Simulation summary

## rutile-type SiO<sub>2</sub>
r2SCAN results
bulk modulus K: 310 GPa
experiment: bulk modulus 306 GPa (stishovite, adiabatic)

## Ti<sub>2</sub>VO<sub>4</sub> (Fdd2), (010) surface plane
r2SCAN results
work function: 3.59 eV

## RbTmW2O8 (C2/c)
HSE06 results
formation energy per atom: -2.57 eV per atom

## ThSe<sub>2</sub>Br<sub>2</sub> (P-1)
r²SCAN+rVV10 results
mean atomic volume: 32.6 Å3/atom

## KNa<sub>2</sub>PS<sub>4</sub> (I-42m)
r2SCAN results
formation energy per atom: -1.09 eV per atom

## Y<sub>3</sub>InN<sub>2</sub> (P6<sub>3</sub>/mmc)
r2SCAN results
magnetic moment per atom: 0.00 Bohr magnetons per atom

## TaIrBe (Pnma)
r2SCAN results
formation energy per atom: -0.63 eV per atom

## Zr2TcAl3 (P63/mmc), (21-30) surface
r2SCAN results
surface energy per unit area: 1.91 J m-2

## Hf3ZrC2 (R-3m)
r2SCAN results
computed band gap E<sub>g</sub>: 0.00 eV

## Ni<sub>6</sub>AlGe (P4/mmm), double counting: following, bands: r2scan, kelvin: 600
r²SCAN+DMFT at 600 K results
magnetic-ion contribution to the states at the poorer edge of the DMFT gap (0 if there is no gap or a wide band sets it): 0.00 %

## Na<sub>6</sub>MgCl<sub>8</sub> Suzuki phase
r2SCAN results
ρ<sub>calc</sub>: 2.13 g/cm3
energy relative to competing phases: -5 meV/atom
atomisation energy per atom: 3.35 eV per atom

## Ca3Ni7C2 (R-3m)
PBEsol+DMFT at 600 K with a fixed double counting, paramagnetic results
PM-state E<sub>gap</sub> (DMFT): 0.0 eV
m*/m<sub>DFT</sub> from DMFT: 1.26
Sommerfeld coefficient γ per formula unit from DMFT: 9.3 mJ/(mol K²)
largest DMFT instantaneous on-site magnetic moment (z component): 1.00 Bohr magnetons
largest long-lived local moment along one axis in paramagnetic DMFT: 0.05 Bohr magnetons

## LiSbS<sub>2</sub> (C2/c)
AFQMC on cohesion (with the RPA's size correction) results
cohesive energy from auxiliary-field quantum Monte Carlo: 3.378 eV per atom
correlation share of E<sub>coh</sub>: 52 %

## NaScSnO<sub>4</sub> (Pmc2<sub>1</sub>)
r2SCAN results
magnetic moment per atom: 0.00 Bohr magnetons per atom

## Sc<sub>3</sub>CoC<sub>4</sub> (Immm)
r2SCAN results
formation energy per atom: -0.54 eV per atom

## NaSbP<sub>2</sub>S<sub>6</sub> (P2<sub>1</sub>)
r2SCAN results
magnetic moment per atom: 0.00 Bohr magnetons per atom